First-principles data

HSE run on elpasolite Rb2KScF6 in Fm-3m finished: calculated minimum direct band gap = 8.68 eV
r²SCAN+U run on Na5Lu3Fe2O10 in C2/m finished: calculated minimum direct band gap = 2.40 eV
HSE run on Re3SbTe3 in P-1 finished: calculated minimum direct band gap = 0.76 eV
HSE run on BaLu2ZnO5 in I4/mcm finished: calculated minimum direct band gap = 5.09 eV